Computed values

* Sn–La pair (neutral atoms, isolated), energies in the center-of-mass system, collision at zero impact parameter, lowest state found: scalar-relativistic LDA (remark: not checked against measurements) distance of closest approach (at 1000 eV) 0.737 Å, distance of closest approach (at 3000 eV) 0.533 Å
* an isolated pair of neutral B and Ir atoms, lowest electronic state found, head-on collision, by centre-of-mass energy: scalar-relativistic Hartree-Fock (remark: not checked against measurements) distance of closest approach (at 1000 eV) 0.4211 Å, distance of closest approach (at 3000 eV) 0.2755 Å